Within TASK on r2SCAN geometries, InGaZnO4 (space group R3m) doped with 1.4×10²¹ cm⁻³ Ta on 11.1% of the Zn sites (crystal with separate Ga and Zn layers, neutral dopants in a periodic supercell, undoped r2SCAN lattice parameters, Cs site symmetry, without SOC) (remark: not checked against measurements; another form is close in energy, and other methods may prefer it; one dopant per cell can't show mixed charge states) is found to have a no. of mobile electrons per dopant atom of 2.
Within HSE06 on r2SCAN geometries, α-Ga2O3 (R-3c) with F on 2.08% of the O sites (1.3×10²¹ cm⁻³) (periodic array of neutral dopants, at the undoped r2SCAN lattice, no spin-orbit coupling) (remark: not checked against measurements) is found to have a no. of mobile electrons per dopant atom of 1 and a calculated energy gap of the pure host crystal of 4.616 eV.